1. gaseous [WEt5]2: ωB97M(2)//PBE0-D3(BJ) (remark: a ground state's spin is unsure) energy of the triplet relative to the singlet 5.3 kJ/mol
2. gaseous RuH(CH3)(tmm)(CO)2, tmm: trimethylenemethane: ωB97M-V//ωB97X-D3(BJ) (remark: a species has a lower, rearranged form) singlet–triplet gap (E_T − E_S) 19.2 kJ/mol
3. gaseous WH2(HCOO)Cp: ωB97M-V//ωB97X-D3(BJ) singlet–triplet gap (E_T − E_S) 16.1 kJ/mol